Simulation summary

## Ag1 La2 O4 [I4/mmm]
DFT-r2SCAN results
volume: 15.2 Å³/atom

## Cr1 Nb1 O6 Sr2 [I4/m]
r2SCAN+rVV10 results
volume: 12.1 Å³/atom

## NaTlSeS2 [Cmc21]
r2SCAN+rVV10 results
volume: 24.4 Å³/atom

## K1 Mn1 O2 [P2₁/m]
r2SCAN+U+rVV10 results
volume: 13.1 Å³/atom

## Rb2TlCrSe3 [Ama2]
DFT-PBE results
volume: 35.9 Å³/atom

## F6 K3 V1 [R3̄m]
r2SCAN+U results
volume: 17.6 Å³/atom

## Ca2 Cu3 Mn3 O12 [P1̄]
r2SCAN+U results
volume: 11.8 Å³/atom

## Cl3 Rb1 Y1 [P6₃/mmc]
r2SCAN+rVV10 results
volume: 29.1 Å³/atom